First-principles data

Compound; Symmetry; Functional; Result
BaSnO2; No. 14; r²SCAN; "density 6.04 g/cm³; energy above competing phases 89 meV/atom; cohesive energy 4.94 eV/atom"
Mg4NiRh; No. 97; r2SCAN+rVV10; "density 4.11 g/cm³; energy above competing phases 25 meV/atom; cohesive energy 3.23 eV/atom; states at Fermi level 0.38 per eV per atom"